bare θ-TaN(0001), ending in Ta, surface Ta atom (bonded to H and 3 N, and to O and C of the adsorbate; level with the adsorbate-free surface's top heavy atom) beside reacted acetic acid (split into C2H3O (on Ta), O (on Ta) and H (on Ta)), adsorbate coverage of 1.12 per nm² by r2SCAN on r2SCAN+rVV10 geometries (remark: the surface is metastable, as it has a lower form; other products may be lower) → Bader charge of Ta (ground state) 1.31 e, Bader charge of Ta (with the core hole, counting its charge) 0.78 e
Si(100)-(2×1), with one OH and one H on each dimer, and every OH on the same side of the row, reaction O-H* + O-Sn(NMe2)3* → (O)2Sn(NMe2)2* + HNMe2 (later ligand exchange; following O-H* + Sn(NMe2)4 → O-Sn(NMe2)3* + HNMe2; the grafted Sn is bonded to one O of the surface), 1.18 nm² cell by rev-vdW-DF2//r2SCAN+rVV10 (remark: r2SCAN+rVV10 missed its lab check on barriers; may be largely strain) → activation barrier 0.30 eV, reverse barrier (from the adsorbed products) 0.48 eV, overall barrier (largest rise from any state to a later one, desorption included) 0.54 eV
HfS₂ (P-3m1) with V replacing 11.1% of the Hf atoms, i.e. 1.7×10²¹ V atoms per cm³, bulk, supercell model with neutral dopants, fixed undoped r2SCAN+rVV10 lattice, Wyckoff site symmetry -3m by r2SCAN+rVV10 (remark: not checked against measurements) → mean nearest-neighbor distance of V 2.440 Å, displacement of V from the lattice site 0.00 Å, magnetic moment per dopant 1 μB, mean nearest-neighbor distance of the replaced atom in the undoped host 2.539 Å
the aqueous cleavage of the W-O bond of WO2(OH)-OWO2OH (a cluster model of WO3) by HF, 6 further explicit waters, etchant at 1 mol/L, a path on which the metal first binds the new group by ωB97M-V/SMD//B3LYP-D4 (remark: this method missed its lab check; the metal has fewer neighbors than in many solids, so may react far more easily than its film; the metal may hold too few waters; ωB97M-V's barriers on metals are below measured ones; forms with a further bridge, which can be much lower, were left out) → Gibbs energy barrier at 25 °C (largest rise from the reactants or any minimum reached first) 62.4 kJ/mol, log10 of the Eyring rate per bond in s⁻¹ (25 °C, 1 mol/L of etchant) 1.9
Al₂Pt (space group Fm3̄m), cubic fluorite, shear plane (111), shear direction [112̄], all other σ_ij = 0 by r2SCAN meta-GGA → shear modulus (at small strain) 40 GPa
BH₂ on acac-precovered Rh(211) (1.7 acac/nm²), 1.78 nm² cell, acac: acetylacetonate by rev-vdW-DF2 (remark: this method missed its lab check on clean surfaces; an adsorbed state may be short-lived; the clean surface's cell may differ in width) → change in adsorption energy from the clean surface (positive if weaker) 0.05 eV
hydroxylated m-HfO₂(1̄11), OH_t = 2.3 nm⁻² and OH_br = 2.3 nm⁻² (t = terminal, br = bridging), reaction O-GaEt2* + H2O → O-GaEt(OH)* + C2H6 (co-reactant's ligand exchange; following O-H* + GaEt3 → O-GaEt2* + C2H6; the grafted Ga is bonded to one O and one OH of the surface), 1.31 nm² surface cell by r2SCAN+rVV10 (remark: not checked against measurements) → adsorption energy before reaction (negative if bound) -1.44 eV, reaction energy (from the separated reactants to the separated products) -1.64 eV, reaction energy (from the separated reactants to the adsorbed products, before desorption) -2.02 eV, desorption energy of the gaseous product 0.38 eV
nitrided SiO2 on the polar faces of 4H-SiC, C dangling bond (backed by three Si) with added F (charge 0; 0.2 Å into the 4H-SiC from the interface at the C face (000-1) of 4H-SiC; nearest its centre are C at 0.7 Å, F at 0.7 Å and Si at 2.1 Å) in a stack by PBEsol on HSE06 geometries (remark: atoms' shifts narrowly missed their lab check; one small model of the interface) → initial-state O 1s binding-energy shift caused by the defect (one atom 2.9 Å from the defect's centre, the higher in value of 2 sorts there) -0.05 eV, initial-state Si 2p binding-energy shift caused by the defect (one atom 3.0 Å from the defect's centre) -0.07 eV, initial-state N 1s binding-energy shift caused by the defect (one atom 3.1 Å from the defect's centre) 0.04 eV, initial-state C 1s binding-energy shift caused by the defect (one atom 3.1 Å from the defect's centre) 0.04 eV, initial-state Si 2p binding-energy shift caused by the defect (one atom 3.1 Å from the defect's centre) -0.11 eV, initial-state O 1s binding-energy shift caused by the defect (one atom 3.2 Å from the defect's centre) -0.04 eV